At the LDA level, wurtzite AlN with Lu on 8.33% of the cation sites ((0001) film at +1% biaxial strain, one quasi-random Al44Lu4N48 cell) (remark: not checked against measurements) shows an open-circuit LA velocity along c, v_L^D of 9.04 km s⁻¹. According to RPBE-D3//r²SCAN+rVV10, O3 on fully dehydroxylated α-quartz SiO2(0001), closed by siloxane bridges (intact molecule, surface coverage 0.70 nm^-2) (remark: not checked against measurements) has a ΔE_ads (negative means binding) of -0.16 eV. According to ωB97M(2)//PBE0-D3(BJ), the gas-phase reaction AlMe2(NiPr2) → AlHMe2 + iPrN=CMe2 (remark: not checked against measurements; the saddle lies below the separated products) has a single-step barrier height in enthalpy at 298 K of 133.1 kJ mol⁻¹. According to r²SCAN+rVV10, HCl on the clean rutile GeO2(110) surface (coverage 0.93 per nm², reacted: split into Cl (on Ge) and H (on O), 1 Cl-H bond opened) has a Σq_Bader over the original adsorbate atoms of 0.06 e and a ΔE_vac on adsorption of -0.12 eV. According to r²SCAN+rVV10, the etch step *Al + *OH + HF(g) + NH3(g) → *Al-F + H2O(g) + NH3(g) (HF turning OH into H2O, with NH3 as the proton's relay) on AlN(0001) face with θ_OH = 3/4 and θ_H2O = 1/4 on the topmost Al sites (1.00 nm² supercell) (remark: not checked against measurements; a barrierless path may exist; a higher saddle may lie on the way; other bonds change too; the polar slab has an unscreened field; the saddle covers only a later part of the step; the surface is metastable, as it has a lower form) has a ΔE‡ relative to the initial state of the path of 0.75 eV and a transition-state energy minus the sum of the isolated reactant energies of -1.04 eV. According to RPBE//r²SCAN+rVV10, a full inhibitor layer of 2,2,6,6-tetramethyl-3,5-heptanedione (enol) (bound by Hthd → C11H19O2* + ½ H2) on Ru (0001), bare (grafting density 1.9 molecules/nm², 1.57 nm² simulation cell) (remark: r2SCAN+rVV10 missed its lab check on layers' densities and losses) has a total reaction energy of the layer divided by its number of molecules of 1.94 eV and an adsorption reaction energy of the weakest-bound molecule in the layer (negative = exothermic) of 3.20 eV. According to r²SCAN, a Ga atom (bonded to 4 O; 3.37 Å from the defect) at interstitial H (charge -1; as a hydroxyl; nearest metals Ga at 2.6 Å, Ga at 2.6 Å, Ga at 2.7 Å, Ga at 2.8 Å and Ga at 2.8 Å) in In-Ga-O in the amorphous phase (In:Ga at. ratio 1:5) (remark: such values missed their lab check; a learned potential made the glass; metals trap two of the electrons, and in HSE06 such forms are almost never as stable as charge +1; includes a lasting rearrangement of the glass) has a C_Q (e²qQ/h) of ⁷¹Ga of -8.8 MHz and an asymmetry parameter η of the electric field gradient tensor of 0.33. According to r²SCAN + spin-orbit coupling, zirconium nickel arsenide (Zr2NiAs2) (P63/mmc, No. 194) (structure optimized with r2SCAN) has a ρλ along the a axis at constant λ of 47.6 ×10⁻¹⁶ Ω m², a ρ₀λ product along c (constant mean free path approximation) of 45.7 ×10⁻¹⁶ Ω m² and a resistivity times electron mean free path (same λ for all states, from the directional mean of the conductivity) of 46.9 ×10⁻¹⁶ Ω m². At the dielectric-dependent r²SCAN hybrid on r²SCAN geometries level, the Shockley partial of 90° character in GaP (gallium monophosphide) (F-43m, No. 216) (Burgers vector 1/6⟨112⟩, line along ⟨110⟩, glide plane (111), core structure: glide set, with the single-period reconstruction, dipole array with cores 19 Å apart) (remark: not checked against measurements; the cell has little or no gap, so it may not be converged) shows an average line energy of the Ga- and P-terminated dislocation cores, sum of core, elastic strain and fault terms of 0.703 eV/Å. According to r²SCAN, an N-Si2 dangling bond near the polar GaN/Si3N4 interfaces (2.7 Å into the amorphous Si3N4 from interface 1, the Ga face, (0001), of GaN against Si3N4, total charge 0, reaction: N• + H2 → N-H + H) (remark: one path at one site in one model; the released atom ends up bonded, not free; not checked against measurements) has an initial-state energy, E_IS, with the lone neutral dangling bond and H2 in the gas phase as the energy zero of 0.86 eV, a relative energy of the transition state (zero: separated neutral dangling bond and H2 gas molecule) of 1.19 eV, an energy of the reaction-path end point relative to the neutral dangling bond and H2 at infinite separation of -0.61 eV and an E(separated products) − E(separated reactants) of 0.04 eV. At the ωB97M-V//ωB97X-D3(BJ) level, the reaction B(NH2)3(g) + e⁻ → B(NH2)2⁺(g) + NH2(g) + 2e⁻ (remark: not checked against measurements) shows a 0 K thermochemical threshold energy of 11.07 eV. At the ωB97M-V/SMD//B3LYP-D4 with no outer waters level, aqueous [Fe(C2H3O3)(H2O)4]²⁺ (octahedral, sextet, ligand bound by 1 alcohol O and 1 carboxyl O, protonated at carboxyl O; ligand, in any protonation state: glycolate) shows an IAO partial charge of Fe of 1.89 e, an intrinsic atomic orbital charge on the glycolate ligand of -0.40 e, an average H2O ligand charge (IAO) of 0.13 e, an IAO charge on the most positive H of 0.451 e and a spin population on Fe of 4.28.